Calculated properties

Crystal & Space group & Method & Volume-normalised absorption cross-section of a small spherical particle in water over 400–700 nm [μm²/μm³] & Volume-normalised absorption cross-section of a small spherical particle in water over 700–1350 nm [μm²/μm³] \\
\hline
Y$_{3}$Pt$_{7}$Si$_{4}$ & C2/m & r²SCAN & 14 & 6.2 \\
Pd$_{2}$Ag$_{5}$Ga & Pbam & r²SCAN & 28 & 2.9 \\
Y$_{4}$PdIn$_{3}$ & P4/mmm & r²SCAN & 17 & 6.1 \\
Y$_{4}$ScAl$_{2}$ & R$\bar{3}$m & r²SCAN & 20 & 6.0 \\
Sr$_{2}$Rh$_{3}$AgSn$_{4}$ & P$\bar{4}$m2 & r²SCAN & 32 & 5.9 \\
Sr2NiPtZn6 & Fm-3m & r²SCAN & 14 & 8.3 \\
La$_{2}$AgSi$_{3}$ & Fmmm & r²SCAN & 14 & 5.7 \\
Zr$_{2}$In$_{9}$ & P$\bar{3}$m1 & r²SCAN & 12 & 4.0 \\
YScAgAl & F-43m & r²SCAN & 19 & 6.7 \\
Ca$_{3}$Rh$_{2}$In$_{3}$ & P$\bar{6}$2m & r²SCAN & 23 & 6.6 \\
YCu$_{5}$In$_{7}$ & Imm2 & r²SCAN & 9.6 & 3.2 \\
SrAu$_{6}$Sn$_{2}$ & P4/mmm & r²SCAN & 16 & 5.2 \\
Nb2RhAu & P4/mmm & r²SCAN & 13 & 3.6 \\
MgNiCuIn & F$\bar{4}$3m & r²SCAN & 16 & 8.5 \\
Zr3AuAl3 & Cmcm & r²SCAN & 18 & 6.2 \\
Ir2PtZn6 & P6/mmm & r²SCAN & 21 & 7.2 \\
RuRhGaGe & F$\bar{4}$3m & r²SCAN & 15 & 5.7 \\
ordered CrMnFeGe$_{0.5}$Si$_{0.5}$ & P$\bar{4}$m2 & r²SCAN & 13 & 3.3 \\
NiPd$_{3}$Cu$_{12}$ & P4/mmm & r²SCAN & 20 & 4.7 \\
Pd4CuZn8 & Pmm2 & r²SCAN & 20 & 3.9 \\
ordered Ga$_{0.375}$Al$_{0.625}$ & Fmmm & r²SCAN & 1.9 & 0.72 \\
CaTiAs$_{2}$ & R$\bar{3}$m & r²SCAN & 14 & 5.9 \\
CaNi$_{2}$Zn$_{9}$ & I4$_{1}$/amd & r²SCAN & 15 & 4.0 \\
BaCa2Au2 & Cmc21 & r²SCAN & 55 & 5.7 \\
V & Pmma & r²SCAN & 10 & 4.7 \\
ZrIr$_{2}$ & I4$_{1}$/amd & r²SCAN & 9.0 & 5.0 \\
Zr$_{3}$Rh$_{4}$Ge$_{2}$Si$_{2}$ & Immm & r²SCAN & 13 & 4.5 \\
YNiSiC & P4/nmm & r²SCAN & 19 & 6.8 \\
LaMg$_{4}$Rh$_{2}$ & P4$_{2}$/mnm & r²SCAN & 18 & 4.2 \\
ordered HfSb$_{0.25}$As$_{0.5}$P$_{0.25}$ & P$\bar{6}$m2 & r²SCAN & 18 & 5.0 \\
CaZn$_{2}$Ga & Amm2 & r²SCAN & 13 & 4.3 \\
Ag$_{3}$Au$_{4}$Al$_{2}$ & C2/m & r²SCAN & 20 & 3.0 \\